According to r²SCAN, Ce1 Cr1 O1 Se2 [C2/m] has a DOS at the Fermi level of 0.45 per eV per atom.